Simulation summary

ordered ScGa0.5Al0.5 (space group Cmmm) by DFT-LDA → E_f -0.58 eV atom⁻¹
zirconium titanium nitride (ZrTi2N3) (space group Immm), +1% biaxial strain in the (010) plane by AM05 → calculated VBM–CBM gap 0.00 eV
Zn4GeSiO8 (space group I-4), +2.4% shear strain between [001] and [100] by DFT-LDA (remark: doubtful) → harmonic mean of the directional hole effective masses 3.545 mₑ
intermetallic AgCu2Co (space group P-6m2) by PET-OMat-S (machine-learned potential) → isotropic shear modulus μ (Hill approximation) 42.40 GPa, E_VRH 114.9 GPa, elastic stiffness constant C11 204.7 GPa, elastic stiffness constant C12 122.0 GPa, elastic stiffness constant C13 82.87 GPa, elastic stiffness constant C33 210.1 GPa
LaYBr3Cl3 (space group P-6), +2.25% biaxial strain in the (0001) plane, other dimensions held by DFT (PBE) → strain energy per atom 3.248 meV per atom, mean in-plane stress (negative in compression) 0.868 GPa
PtPdGeSi (space group P2_1/m), +0.5% biaxial strain in the (001) plane by DFT (PBE) → N(E) within ~0.2 eV of EF 0.281 states/eV per atom, strain energy per atom 0.408 meV per atom, mean in-plane stress (negative in compression) 0.934 GPa
EuCo2Cd3 (space group Cmcm) by PBE+U → V/N 21.1 A^3/atom
Ge3C (space group P-4m2) by r2SCAN meta-GGA → B0 105 GPa
intermetallic Ti3MoAl8 (space group Imm2), -2% uniaxial strain along [100] by DFT (PBEsol) → N(E) within ~0.4 eV of EF 0.554 states/eV per atom, strain energy per atom 2.176 meV per atom, uniaxial stress (tension positive) -2.346 GPa
Re2O4Cl5 (space group P1), +1.5% biaxial strain in the (001) plane, other dimensions held by r2SCAN+rVV10 → average nearest-neighbor distance ⟨dNN⟩ 1.961 angstrom, minimum first-shell coordination distance d_min of Cl 2.197 angstrom, longest Cl–neighbour distance in the first coordination sphere 2.304 angstrom
CaMnAsBi (space group I-4m2), on the lattice of BaMnAsBi by r2SCAN meta-GGA → largest local spin magnetic moment μ_spin 4.113 Bohr magnetons
intermetallic AgPd2AuIn2 (space group P3m1), +1.6% biaxial strain in the (11-20) plane, other dimensions held by PET-OMAD-S (machine-learned potential) → strain energy per atom 7.343 meV per atom, mean in-plane stress (negative in compression) 4.107 GPa
Zn4SSe2Te (space group I-4) by Stillinger-Weber (force field) (remark: without LO-TO splitting) → ω_max(Γ) 415 cm^-1
AlN (space group F-43m) by DFT (PBEsol) → electron effective mass 0.37 mₑ
ordered Sb0.5As2.5Ga2 (space group I-4) by GFN1-xTB (tight binding) (remark: without LO-TO splitting) → ω_max(Γ) 217 cm^-1
boron antimonide (BSb), 2D sheet, -1% biaxial strain in its plane by r2SCAN meta-GGA → lowest zone-center optical phonon frequency (negative if imaginary) 91.69 cm^-1